First-principles data

Within r²SCAN, Ti2Rh (I4/mmm) (-1% uniaxial strain along [001]) is found to have a min. optical phonon freq. at Γ (imag. as negative) of 175.2 1/cm. Within rVV10, GaAl5N3As3 (P3m1) is found to have a N(E) within ~0.4 eV of EF of 0.086 states/eV per atom.